Simulation summary

compound & space group & case & functional & remark & result \\
\hline
tetragonal Ta$_3$Ag$_2$ & No. 139 & - & PET-MAD-S 1.6 (machine-learned potential) & without LO-TO splitting & highest zone-center phonon 173 cm⁻¹ \\
monoclinic double perovskite Sr$_2$InNbO$_6$(010) surface & - & 5.8 Å thick film & r2SCAN+D3(BJ)-ATM & - & electron affinity 1.7 eV \\
orthorhombic Ca$_3$SiO & No. 74 & Cr substituting for Ca (10-fold site), 16.7% Cr doping & PBEsol+DMFT & - & largest lasting moment of a d shell in the paramagnet 4.349 μB; largest instantaneous moment of a d shell 4.434 μB \\
PdAu$_4$Ag$_3$ & - & (100) surface slab, ~10 Å slab cut parallel to {110} of the tetragonal parent structure, with Li occupying the outermost Ag sites & r2SCAN & - & work function 4.3 eV \\
orthorhombic lead(IV) oxide (PbO$_2$) & No. 62 & (100)-oriented surface, 16.3 Å thick film & HSEsol+SOC & - & calculated smallest direct gap 0.842 eV \\
δ′-niobium mononitride & - & Ba substituting for Nb, 1/24 substitution & PBEsol & - & substitution energy 5.7 eV \\
monoclinic Pb$_5$Sn$_2$Se$_7$ & No. 12 & P substituting for Se (site 4 of 4), 1/14 substitution & GAM & doubtful: the cells may differ in a second way, such as a distortion that only some of them made, so their differences needn't come from the stated change & calculated widest gap near the Fermi level 0.519 eV \\
Zr2TiIr2In3 & Amm2 & (010) surface, 12.9 Å film & HSE06 & doubtful: it includes the strain energy of another functional's geometry & surface energy 1.9 J/m² \\